First-principles data

Hf₂TaV₃N₆ (hafnium tantalum vanadium nitride) (R32, no. 155)
functional: SevenNet-l3i5 (machine-learned potential)
formation energy from the elements: -1.21 eV atom⁻¹

Zn₃BeSeTeS₂ (Pmm2, no. 25)
functional: DFT-r2SCAN
formation energy from the elements: -0.82 eV atom⁻¹

SrCaAuCu intermetallic (Amm2, no. 38)
functional: DFT-PBEsol
formation energy from the elements: -0.41 eV atom⁻¹

Zr2Te4SeS (Pm)
functional: rVV10
formation energy from the elements: -0.82 eV atom⁻¹

Sn₄PbSi₃ (tin lead silicide) (R3m, no. 160)
functional: PET-OMat-S (machine-learned potential)
formation energy from the elements: 0.24 eV atom⁻¹

Ta₂CuPdAl₂ intermetallic (C2/m, no. 12)
functional: mBEEF
formation energy from the elements: -0.42 eV atom⁻¹

Rb₂AuCuTe₂ (rubidium gold copper telluride) (C2/m, no. 12)
functional: PBEsol+D3(BJ)
formation energy from the elements: -0.48 eV atom⁻¹

Ca₄NSbTe (Cmcm, no. 63)
functional: r²SCAN+rVV10
formation energy from the elements: -1.48 eV atom⁻¹

YOsH₆ (yttrium osmium hydride) (R3̄m, no. 166)
functional: DFT-HSE06
remark: doubtful: it includes the strain energy of another functional's geometry
formation energy from the elements: -0.25 eV atom⁻¹

LiAgS (lithium silver sulfide) (F4̄3m, no. 216)
functional: RPA@r²SCAN
formation energy from the elements: -0.81 eV atom⁻¹

SrMgRh₂N₂ (strontium magnesium rhodium nitride) (P4/mmm, no. 123)
functional: WC
formation energy from the elements: -0.49 eV atom⁻¹

Hf3TaC4 (Pmmm)
functional: DFT-HSE06
remark: doubtful: it includes the strain energy of another functional's geometry
formation energy from the elements: -1.01 eV atom⁻¹

SrSn₂Ge₂ (strontium tin germanide) (P3̄m1, no. 164)
functional: PET-OMat-S (machine-learned potential)
formation energy from the elements: -0.29 eV atom⁻¹

AlZnAsTe (R3m, no. 160)
functional: PET-OMat-S (machine-learned potential)
formation energy from the elements: -0.43 eV atom⁻¹

Sc₂AsTe (R3̄m, no. 166)
functional: DFT-r2SCAN
formation energy from the elements: -1.53 eV atom⁻¹

MgCdHg₂S₄ (magnesium cadmium mercury sulfide) (I4̄2m, no. 121)
functional: r²SCAN+SOC
remark: doubtful: it includes the strain energy of another functional's geometry
formation energy from the elements: -0.74 eV atom⁻¹